(001)-oriented polar orthorhombic Hf0.5Zr0.5O2 (space group Pca2_1) between short-circuited (110)-oriented palladium electrodes, film 8 cation planes thick, ordered alloying, fcc Pd at the film's in-plane lattice constant, sharp monodomain, cubic fluorite reference for P, at the film–Pd interface P points away from by r2SCAN+rVV10 (remark: not checked against measurements; an electrode reconstructed) -> distance from the film's outermost cations to the electrode's first plane 2.99 Å, buckling of the electrode's first plane 0.69 Å, Bader charge of the nearer half of the electrode 1.43 e/nm², mean Bader charge of the film's outermost O -1.14 e, greatest height of the film's O beyond its outermost cations 1.34 Å
wurtzite-phase Al0.67Sc0.33N(0001) layer between two molybdenum (110) contacts held at the same potential, 8 cation planes thick, ordered alloy with zigzag chains of the rarer cation, bcc Mo strained to fit the film, abrupt single-domain model, with Sc in place of all the outermost cations at its top interface, polarized away from the top interface, at the interface that the polarization points away from by r2SCAN+rVV10 (remark: not checked against measurements; the film reconstructed here) -> distance from the film's outermost cations to the electrode's first plane 2.63 Å, buckling of the electrode's first plane 0.33 Å, Bader charge of the nearer half of the electrode 4.77 e/nm², mean Bader charge of the film's outermost N -1.64 e, greatest height of the film's N beyond its outermost cations 1.16 Å
Pca2_1 Hf0.5Zr0.5O2(001) ferroelectric capacitor with RuAl(110) top and bottom electrodes in short circuit, 8 cation planes thick, ordered alloy, CsCl-type RuAl strained to fit the film, abrupt single-domain model, polarization counted from cubic fluorite, with 1 O removed for each outermost cation at its top interface, polarized away from the top interface, at the interface that the polarization points toward by r2SCAN+rVV10 (remark: not checked against measurements; the film reconstructed here) -> distance from the film's outermost cations to the electrode's first plane 2.44 Å, buckling of the electrode's first plane 0.46 Å, Bader charge of the nearer half of the electrode 0.53 e/nm², mean Bader charge of the film's outermost O -1.38 e, greatest height of the film's O beyond its outermost cations 0.93 Å
metal-ferroelectric-metal stack of (111)-oriented Pca2_1 Hf0.5Zr0.5O2 and Pt(111) electrodes at zero bias, 6 cation planes thick, ordered alloy, fcc Pt strained to fit the film, abrupt single-domain model, polarization counted from cubic fluorite, with 1/2 O added for each outermost cation at its top interface, polarized away from the top interface, at the interface that the polarization points toward by r2SCAN+rVV10 (remark: not checked against measurements; an electrode reconstructed) -> distance from the film's outermost cations to the electrode's first plane 2.77 Å, buckling of the electrode's first plane 0.33 Å, Bader charge of the nearer half of the electrode -1.45 e/nm², mean Bader charge of the film's outermost O -1.22 e, greatest height of the film's O beyond its outermost cations 0.86 Å